DFT results

When Ge at the Al position (GeAl) in Ti5Al2C3 MAX phase (1 out of 8) is calculated with PBEsol, the substitution energy E_sub is -0.7 eV.
We ran r2SCAN on the (100) surface of U2Ir2Sn (P4/mbm) (7.6 Å film) and found that its calculated band gap is 0.0 eV.
When Nb3V (Fm-3m, no. 225) is calculated with r2SCAN, the lattice parameter a is 6.463 Å.
When a neutral vacancy on the P sublattice (VP) (site 2 of 3) in In8P3Sb5 (R3m, no. 160) (48-atom host supercell, chemical potentials taken from the elemental phases) is calculated with PET-OMAD-S (machine-learned potential), the E_form is 1.8 eV.
When the (110) surface plane of V3W (Fm-3m, no. 225) (10.6-Å-thick slab) is calculated with HISS, the WF is 5.0 eV.
We ran r2SCAN on Si at the Ge position (SiGe) in Ba5SnGe2 (Fmmm, no. 69) (1 out of 8) and found that its density of states N(E) averaged over approximately E_F ± 0.4 eV is 0.418 states/eV per atom.
We ran r2SCAN on V3Mo3Al (P-1) and found that its density of states N(E) averaged over approximately E_F ± 0.4 eV is 0.778 states/eV per atom.
We ran rev-vdW-DF2 on a neutral vacancy on the Se sublattice (VSe) (4-fold site) in CsCu4Se3 (P4/mmm, no. 123) (calculated in a cell of 32 atoms) and found that its density of states N(E) averaged over approximately E_F ± 0.4 eV is 0.401 states/eV per atom.
We ran vdW-DF3-opt2 on Co2InSn2Pb (Cmmm) and found that its calculated band gap is 0.0 eV.
When a neutral Bi-on-Ni antisite (BiNi) in Ni3In2Bi (P-6m2, no. 187) (36-atom host supercell, chemical potentials taken from the elemental phases) is calculated with HSE06 (remark: doubtful: it includes the strain energy of another functional's geometry), the E_form is 3.6 eV.
We ran r2SCAN on a neutral vacancy on the Ta sublattice (VTa) (next to 4 Ru and 10 Ta) in Ta2Ru (Cmcm, no. 63) (Ru-rich limit, 36-atom supercell) and found that its E_form is 2.1 eV.
We ran BEEF-vdW on As substituting for N in UN2 (Fm-3m) (1 in 32) and found that its substitution energy E_sub is 4.2 eV.
We ran r2SCAN on the (100) surface plane of UBiTe (P4/nmm, no. 129) (6.5-Å-thick slab) and found that its total magnetic moment per atom is 0.8 μ_B/atom.
We ran HSE06 on RbBe2F5 (C2, no. 5) (remark: doubtful: two programs disagree under PBEsol) and found that its c lattice constant is 6.353 Å.
When Ta3Nb4Mo (Im-3m, no. 229) is calculated with PET-OMat-S (machine-learned potential), the volume is 18 Å³/atom.
We ran PET-MAD-S 1.6 (machine-learned potential) on ScZr2P (Cmcm, no. 63) (remark: without LO-TO splitting) and found that its highest-frequency Γ mode without LO–TO splitting is 314 1/cm.
When the (100) surface plane of SnGeO4 (Pmmm, no. 47) (7.6-Å-thick slab) is calculated with LDA (remark: doubtful: it includes the strain energy of another functional's geometry), the γ_surf is 2.2 J/m^2.
We ran r2SCAN on the (100) surface of Mg4PdAl (I422) (10.1 Å film) and found that its γ_surf is 1.0 J/m^2.
When a neutral Te vacancy (site 2 of 3) in ZrTaSeTe3 (P3m1) (24-atom cell) is calculated with rMS-RPBEl, the density of states N(E) averaged over approximately E_F ± 0.4 eV is 0.581 states/eV per atom.
When the (110) surface of pyrite PdN2 (Pa-3) (6.9 Å film) is calculated with PBEsol, the mean NN distance is 1.381 Å and the closest atom–atom distance is 1.128 Å.
When AgP2F12 (P-1, no. 2) is calculated with HSE06+D3(BJ), the calculated band gap is 0.0 eV.
When ScZrBi (P4/nmm) is calculated with LDA, the calculated band gap is 0.0 eV.
We ran r2SCAN on the (10-10) surface of TaNiGa (P-62m) (5.4 Å film) and found that its mean NN distance is 2.413 Å, its slab thickness d between the centres of the outermost atoms is 3.978 Å and its closest atom–atom distance is 2.368 Å.
We ran HISS+SOC on the (110) surface plane of Sc2AsSb (P4/mmm, no. 123) (11.2-Å-thick slab) (remark: doubtful) and found that its electron affinity χ is 4.3 eV.